{"formula": "Cu1 Ni3", "sg": "No. 139", "case": "B interstitial defect (B_i)", "xc": "r²SCAN", "E_bind (single B interstitial) [eV]": -0.26, "change in cell volume induced by one extra boron atom [Å³]": 8.4, "change in total magnetic moment of the cell on adding one B atom [μB]": -1.81}
{"formula": "Rh2WO6", "sg": "P42/mnm", "case": "interstitial B", "xc": "GGA-PBEsol", "E_bind (single B interstitial) [eV]": 0.92, "change in cell volume induced by one extra boron atom [Å³]": 9.5, "change in total magnetic moment of the cell on adding one B atom [μB]": 0.76}